When tetragonal IrLaGe2Si (No. 107) is calculated with DFT (r2SCAN), the density of states N(E) averaged over approximately EF ± 0.2 eV is 0.306 states/eV per atom. We ran mBEEF on the (111) facet of cubic Ti3Te (No. 221) (14.1 Å film) and found that its density of states N(E) averaged over approximately EF ± 0.2 eV is 1.180 states/eV per atom. When the (001) facet of tetragonal ScBa2O4 (No. 139) (13.2 Å film) is calculated with AM05, the density of states N(E) averaged over approximately EF ± 0.2 eV is 1.236 states/eV per atom. When the (11-20) surface of Ti4C2GeSn (P-6m2) (4.7 Å film) is calculated with hybrid DFT (HSE06), the density of states N(E) averaged over approximately EF ± 0.2 eV is 0.331 states/eV per atom. When the (100) facet of tetragonal RhZnYGe2 (No. 119) (8.0 Å film) is calculated with rMS-RPBEl, the density of states N(E) averaged over approximately EF ± 0.2 eV is 0.452 states/eV per atom. When the (100) facet of tetragonal Cu4MnS5 (No. 82) (16.2 Å film) is calculated with BEEF-vdW, the density of states N(E) averaged over approximately EF ± 0.2 eV is 0.449 states/eV per atom, the spin polarization near the Fermi level is 39.19 % and the highest spin magnetic moment among all atomic sites is 1.940 Bohr magnetons. When NbMo3 (Fm-3m) is calculated with DFT (PBEsol), the density of states N(E) averaged over approximately EF ± 0.2 eV is 0.528 states/eV per atom, the Fermi velocity averaged over the Fermi surface is 6.822 10⁵ m/s, the Hill-averaged shear modulus GH is 111.2 GPa, the Hill-averaged Young's modulus is 291.4 GPa, the elastic stiffness c11 is 461.0 GPa and the elastic stiffness c12 is 153.0 GPa. When the (11-20) surface of CaBSi (P-6m2) (8.8 Å film) is calculated with DFT (r2SCAN) (remark: doubtful), the density of states N(E) averaged over approximately EF ± 0.2 eV is 0.358 states/eV per atom. When tetragonal Al2Ag2Sr (No. 139) is calculated with HISS, the density of states N(E) averaged over approximately EF ± 0.2 eV is 0.386 states/eV per atom. When a sheet of Hf3Se2 (I4/mmm) (3 layers) is calculated with MS0, the density of states N(E) averaged over approximately EF ± 0.2 eV is 0.302 states/eV per atom. When Ca2MgPd2 (Immm) is calculated with vdW-DF-cx, the density of states N(E) averaged over approximately EF ± 0.2 eV is 0.415 states/eV per atom. We ran optB88-vdW on the (110) facet of tetragonal ZnZrSc2 (No. 123) (4.5 Å film) and found that its density of states N(E) averaged over approximately EF ± 0.2 eV is 1.066 states/eV per atom. We ran DFT (PBEsol) on cubic PdPtZrSc (No. 216) and found that its density of states N(E) averaged over approximately EF ± 0.2 eV is 0.853 states/eV per atom, its Fermi velocity averaged over the Fermi surface is 4.572 10⁵ m/s, its Hill-averaged shear modulus GH is 34.02 GPa, its Hill-averaged Young's modulus is 95.04 GPa, its elastic stiffness c11 is 182.1 GPa and its elastic stiffness c12 is 139.4 GPa. We ran r2SCAN+rVV10 on a two-dimensional structure of monoclinic MoSnSe4 (No. 8) (2 layers) and found that its density of states N(E) averaged over approximately EF ± 0.2 eV is 0.363 states/eV per atom. When the (010) facet of monoclinic Y6N5F (No. 12) (10.3 Å film) is calculated with hybrid DFT (HSE06), the density of states N(E) averaged over approximately EF ± 0.2 eV is 0.171 states/eV per atom. When the (110) facet of monoclinic Ti3Se4 (No. 12) (16.6 Å film) is calculated with DFT (r2SCAN), the density of states N(E) averaged over approximately EF ± 0.2 eV is 0.723 states/eV per atom. We ran DFT (PBEsol) on monoclinic Mo2V (No. 12) and found that its density of states N(E) averaged over approximately EF ± 0.2 eV is 0.547 states/eV per atom, its Hill-averaged shear modulus GH is 106.1 GPa, its Hill-averaged Young's modulus is 279.6 GPa, its νH is 0.318, its polycrystalline longitudinal sound velocity is 6.542 km s⁻¹ and its S-wave velocity of the polycrystalline material is 3.382 km s⁻¹. We ran N12 on the (010) facet of orthorhombic Zn2Ag5Ba (No. 71) (11.4 Å film) (remark: doubtful) and found that its density of states N(E) averaged over approximately EF ± 0.2 eV is 0.411 states/eV per atom. When monoclinic Cu2Mg2Ca (No. 12) is calculated with r2SCAN+D3(BJ), the density of states N(E) averaged over approximately EF ± 0.2 eV is 0.411 states/eV per atom. When tetragonal InNb3 (No. 123) is calculated with hybrid DFT (HSE06), the density of states N(E) averaged over approximately EF ± 0.2 eV is 0.476 states/eV per atom. When Nb3W2Mo2 (R-3m) is calculated with hybrid DFT (HSE06), the density of states N(E) averaged over approximately EF ± 0.2 eV is 0.464 states/eV per atom. We ran hybrid DFT (HSE06) on the (010) surface of Ba2ZnAl2 (Immm) (6.8 Å film) (remark: doubtful) and found that its density of states N(E) averaged over approximately EF ± 0.2 eV is 0.700 states/eV per atom. When the (100) facet of tetragonal SnPd2La2 (No. 127) (15.6 Å film) is calculated with r2SCAN+SOC, the density of states N(E) averaged over approximately EF ± 0.2 eV is 0.555 states/eV per atom. When the (110) facet of orthorhombic CoIr3Si2 (No. 26) (6.9 Å film) is calculated with DFT (PBEsol), the density of states N(E) averaged over approximately EF ± 0.2 eV is 0.797 states/eV per atom, the spin polarization near the Fermi level is -17.13 % and the highest spin magnetic moment among all atomic sites is 1.101 Bohr magnetons. When the (100) facet of orthorhombic IrRuLa4 (No. 65) (14.1 Å film) is calculated with HISS+SOC, the density of states N(E) averaged over approximately EF ± 0.2 eV is 0.429 states/eV per atom. When the (11-20) facet of hexagonal CuUGe (No. 187) (6.1 Å film) is calculated with hybrid DFT (HSE06), the density of states N(E) averaged over approximately EF ± 0.2 eV is 0.324 states/eV per atom, the spin polarization near the Fermi level is -2.11 % and the highest spin magnetic moment among all atomic sites is 2.614 Bohr magnetons. When the (11-20) surface of InAu2SbBi2 (R3m) (7.1 Å film) is calculated with mBEEF (remark: doubtful), the density of states N(E) averaged over approximately EF ± 0.2 eV is 0.411 states/eV per atom. When the (010) facet of monoclinic Cu5Pt7 (No. 12) (8.1 Å film) is calculated with hybrid DFT (HSE06), the density of states N(E) averaged over approximately EF ± 0.2 eV is 0.752 states/eV per atom. When the (100) facet of tetragonal CuHfGe2 (No. 129) (3.8 Å film) is calculated with DFT (PBEsol), the density of states N(E) averaged over approximately EF ± 0.2 eV is 0.398 states/eV per atom. When the (001) facet of tetragonal Mn4HfAs2 (No. 136) (9.4 Å film) is calculated with hybrid DFT (HSE06), the density of states N(E) averaged over approximately EF ± 0.2 eV is 0.287 states/eV per atom, the spin polarization near the Fermi level is -30.35 % and the highest spin magnetic moment among all atomic sites is 3.813 Bohr magnetons. When a thin (110)-oriented layer of RuMnNbTi (about 9 Å thick, with Re for the outermost Mn) is calculated with DFT (r2SCAN), the density of states N(E) averaged over approximately EF ± 0.2 eV is 0.677 states/eV per atom. We ran DFT (r2SCAN) on the (100) facet of tetragonal GaNiFeNb (No. 119) (7.7 Å film) and found that its density of states N(E) averaged over approximately EF ± 0.2 eV is 0.912 states/eV per atom.